First-principles data

- FeNi6 in I4/mmm, #139, (100) face, 4.9 Å thick: GGA-PBEsol workfunction 4.54 eV
- AuBaNiSn2 in P4/nmm, #129, (100) face, 4.7 Å thick: SCAN+rVV10 (remark: doubtful) electronic DOS in a window of about ±0.2 eV centered on the Fermi energy 0.439 states/eV per atom
- L12 AgPd3, (111) face, 11.3 Å thick: MACE-MPA-0 (machine-learned potential) surface energy per unit area 1.21 J/m^2
- CGe5Si4 in Cm, #8, neutral Si_i defect, 30-atom host supercell, chemical potentials taken from the elemental phases: BEEF-vdW (remark: doubtful: it includes the strain energy of another functional's geometry) formation energy E_f -0.82 eV
- Pt2S2Se4Ti in P-3m1, #164: r2SCAN+SOC electronic DOS in a window of about ±0.4 eV centered on the Fermi energy 0.302 states/eV per atom
- Au2HfZr3 in P4mm, #99, (110) face, 9.2 Å thick: MGGAC workfunction 3.96 eV
- BLa2Pd6 in R-3m, #166: r2SCAN+SOC (remark: doubtful: it includes the strain energy of another functional's geometry) formation energy -0.77 eV per atom
- A15 V3Ge in Pm-3n, Cr substituting for Ge, 12.5% Cr: r2SCAN meta-GGA electronic DOS in a window of about ±0.4 eV centered on the Fermi energy 1.099 states/eV per atom
- Pt3S2Se6V, 2D form: r2SCAN meta-GGA cell parameter a 3.614 Å, b lattice parameter 12.25 Å, separation of the outermost nuclei along the surface normal 3.161 Å
- LaPdGe2Si in I4mm: HSE12s electronic DOS in a window of about ±0.2 eV centered on the Fermi energy 0.218 states/eV per atom
- alpha-PdTi, Co_Pd defect, 25% Co doping: AM05 electronic DOS in a window of about ±0.4 eV centered on the Fermi energy 1.147 states/eV per atom
- CoNi2Zn in P4/mmm, #123: r2SCAN meta-GGA computed band-gap energy 0.00 eV
- Cd2Hg5S6Se2Zn in P1, #1: MACE-MPA-0 (machine-learned potential) compression modulus 46 GPa
- orthorhombic GeNi: r2SCAN meta-GGA electronic DOS in a window of about ±0.4 eV centered on the Fermi energy 0.303 states/eV per atom
- CuTiZr2 in P4/mmm, #123: PET-MAD-S 1.6 (machine-learned potential) formation energy -0.05 eV per atom
- InN4Sc3 in Pmmn, #59, (100) face, 8.0 Å thick: GGA-PBEsol workfunction 3.72 eV
- Ag6SnSr2, slab cut parallel to the (10-10) plane, approximately 10 Å thick, indexed in the ordered unit cell, with Li on the outermost Ag sites: GGA-PBEsol average nearest-neighbour interatomic distance 2.774 Å, separation of the outermost nuclei along the surface normal 8.456 Å, distance from a substituted site to the nearest host atom in the film 2.548 Å
- Hf2SSe5Ta, neutral V_Se defect (site 1 of 5) in a sheet, 27-atom host supercell, chemical potentials taken from the elemental phases: r2SCAN meta-GGA formation energy E_f 3.24 eV
- N6Zn in C2, #5, neutral V_N defect (site 6 of 8), supercell size: 42 atoms: r2SCAN+D3(BJ)-ATM total spin moment ms of the cell 1 μB, highest spin magnetic moment among all atomic sites 0.195 μB
- Cr3As in Pm-3n, neutral Cr-on-As antisite, 32-atom cell: GGA-PBEsol electronic DOS in a window of about ±0.4 eV centered on the Fermi energy 0.891 states/eV per atom
- CoSi4 in P3121, #152, neutral V_Co defect, supercell size: 30 atoms: r2SCAN meta-GGA (remark: doubtful: the average over energy may be far from the value at the Fermi level itself, and can even change the other way) electronic DOS in a window of about ±0.4 eV centered on the Fermi energy 0.266 states/eV per atom
- B2F8Mg in C2/m, #12, 2D form, 2 layers thick: rVV10 ionization energy 10.49 eV
- chalcopyrite As2CdGe, Ag_Cd defect, 1/10 substitution: r2SCAN+rVV10 substitution energy 1.12 eV
- Hf2S in P-3m1, #164, Zr_Hf defect, 1/18 substitution: r2SCAN meta-GGA substitution energy -0.16 eV
- Ba2CaSrTe4 in P2/m, #10, As_Te defect (next to 3 Ba, 2 Ca and 1 Sr), 12.5% As doping: HSE06 hybrid DFT cell parameter a 8.347 Å, b lattice parameter 4.801 Å, c 8.181 Å, doped-site bond distance d_avg, averaged over the 6 nearest neighbours 3.341 Å, volumetric strain based on volume per atom -1.423 %
- C2SiTa in P-4m2, #115, neutral V_C defect (next to 2 Si and 2 Ta), 32-atom host supercell, chemical potentials taken from the elemental phases: rev-vdW-DF2 (remark: doubtful: it includes the strain energy of another functional's geometry) formation energy E_f 1.80 eV
- B2Hf2In in Cmmm, #65, (110) face, 12.1 Å thick: r2SCAN meta-GGA average nearest-neighbour interatomic distance 2.269 Å, z_max − z_min of the slab's atomic positions 11.18 Å, separation of the closest pair of atoms 1.703 Å
- HfSSe3Zr in P3m1, #156, neutral V_S defect (next to 3 Zr), supercell size: 48 atoms: HSE06+D3(BJ) (remark: doubtful: the moment doesn't fit the electron count, so bands are partly filled on this k-mesh) computed HOMO-LUMO gap 0.000 eV, total spin moment ms of the cell 1.5 μB, highest spin magnetic moment among all atomic sites 0.168 μB
- In2MgSc3 in P-3m1, #164: GGA-PBEsol atomic volume 21.7 Å^3/atom
- AlIr2W in P4/mmm, #123, (110) face, 8.0 Å thick: HSE12s+SOC computed band-gap energy 0.00 eV
- F6Na2Th in P-31m, #162: r2SCAN meta-GGA (remark: doubtful) hole conductivity effective mass (directional harmonic mean) 7.993 m_0
- CGeSi4Sn2 in Cm, #8: r2SCAN meta-GGA electronic DOS in a window of about ±0.4 eV centered on the Fermi energy 0.165 states/eV per atom, max. Γ phonon freq. (computed cell) 603.8 cm^-1